DFT results

Q: What does DFT-PBEsol give for a 6-atom Co cluster on α-cristobalite SiO2(101) with 4.9 NH2 per nm² (lowest form found, unreacted with the surface) (remark: the same calculation in r2SCAN+rVV10 missed its lab check; may include a change of the surface itself; the surface is metastable, as it has a lower form)?
A: The binding energy per atom against isolated adatoms (positive if bound) is 1.26 eV, the energy to detach one atom as an isolated adatom is 2.67 eV, the energy per atom relative to the bulk metal is 2.25 eV, the binding energy per atom against free atoms (positive if bound) is 3.57 eV and the energy to split into adsorbed clusters of 3 and 3 atoms is 4.30 eV.

Q: What does LAK on r2SCAN geometries give for a Zn atom (bonded to 5 O; 2.53 Å from the defect) at interstitial H (charge +1; as a hydroxyl; nearest metals Zn at 2.4 Å, Zn at 2.5 Å, Zn at 2.6 Å, Zn at 2.7 Å and In at 2.7 Å) in amorphous ternary oxide containing indium and zinc in a mole ratio of 1 to 2 (remark: such values missed their lab check; a learned potential made the glass)?
A: The quadrupole coupling C_Q of ⁶⁷Zn is 23.1 MHz.

Task: estimate the HSE06-D3(BJ)//r2SCAN+rVV10 result for a neutral Te atom on Si's site in bare Si(111)-(2×2) surface with adatoms (1.54 nm² surface cell) (remark: r2SCAN+rVV10 missed its lab check; includes a rearrangement of the surface; its electronic state is in doubt).
Answer: segregation energy from the sixth atomic layer to an adatom's place (negative if favourable) -2.94 eV, segregation energy from the sixth atomic layer to the top atomic layer (a site that bears an adatom) (negative if favourable) -2.02 eV, segregation energy from the sixth atomic layer to the top atomic layer (a threefold site) (negative if favourable) -2.35 eV, segregation energy from the sixth atomic layer to the second atomic layer (negative if favourable) -1.11 eV and segregation energy from the sixth atomic layer to the third atomic layer (negative if favourable) -0.69 eV

Task: estimate the LC-ωPBE-D3(BJ)/SMD//B3LYP-D4 result for the aqueous cleavage of the Si-O bond of Si(OH)-O at a bridgehead of the cage Si(OSiH2O)3SiH (a cluster model of SiO2) by water (neat H₂O, 3 added explicit H₂O, associative route other than the lowest-lying one located) (remark: this method missed its lab check; rough, as a constrained structure stands in for a saddle).
Answer: Gibbs energy barrier at 25 °C (largest rise from the reactants or any minimum reached first) 93.8 kJ/mol

Task: estimate the PBEsol on HSE06 geometries result for the N_{O}-Cuᵢ complex in alpha-Al₂O₃ (R3̄c, no. 167) (defect charge -1, electron spin 1/2, point symmetry ~C1) (remark: this charge is never the stable one).
Answer: net spin on all the Al atoms 0.29 electrons, net spin on all the Cu atoms 0.20 electrons, net spin on all the N atoms 0.01 electrons and net spin on all the O atoms 0.50 electrons

Task: estimate the ωB97M-V/SMD//B3LYP-D4 result for the reaction of Si(NH₂)₂(OH)-NH₂ (cluster model of silicon nitride) with HO₂⁻ in water that cleaves the Si-N bond of the cluster while leaving the O-O bond of HO₂⁻ intact (associative pathway, 3 additional explicit waters, etchant concentration 1 mol/L) (remark: this method missed its lab check).
Answer: Gibbs energy of the third intermediate relative to the separated reactants (adduct, 25 °C) 2.0 kJ/mol, Gibbs energy of the fourth transition state relative to the separated reactants (Si-N breaks, 25 °C) 3.5 kJ/mol and Gibbs energy of the product complex relative to the separated reactants (25 °C) -33.1 kJ/mol

Q: What does DFT-r2SCAN give for Cr solute atom in the [001]-tilt Σ5 (310) symmetric grain boundary of bcc Mo (Mo substitutional site, 1.2 Å off the boundary plane, 1 solute/0.78 nm²) (remark: this method missed its lab check)?
A: The segregation energy from a substitutional site in bulk Mo (negative if bound) is -0.21 eV.

Task: estimate the DFT-r2SCAN result for an In atom (bonded to 5 O; 2.50 Å from the defect) at an O vacancy with one H 2.8 Å away (charge -1; as H on metal; the missing O was bonded to 3 In and 1 Ga; the metals nearest to the vacant site are Ga at 1.4 Å, In at 2.0 Å, In at 2.5 Å, In at 3.6 Å and Ga at 3.9 Å) in amorphous In-Ga-Zn oxide (In:Ga:Zn = 3:1:1) (remark: such values missed their lab check, which had only other elements; a learned potential made the glass; metals trap two of the electrons, and in HSE06 such forms are almost never as stable as charge +1).
Answer: quadrupole coupling C_Q of ¹¹⁵In -212 MHz and field-gradient asymmetry η 0.24